First-principles data

When HfTaGe in P4/nmm (at a pressure of 2.5 GPa) is calculated with r2SCAN meta-GGA, the volumetric change is -1.413 %.
When Na3Cu3Sb2Se2S6 in P1 is calculated with MACE-MPA-0 (machine-learned potential), the incompressibility is 37 GPa.
We ran DFT (PBEsol) on Al3S4 in Fd-3m (remark: without LO-TO splitting) and found that its highest optical phonon frequency at Γ is 397 1/cm.
When delafossite PdCoO2 in R-3m (+3.6% shear strain between [1-100] and [0001]) is calculated with r2SCAN meta-GGA, the DOS within ~0.2 eV of E_F is 0.135 states/eV per atom.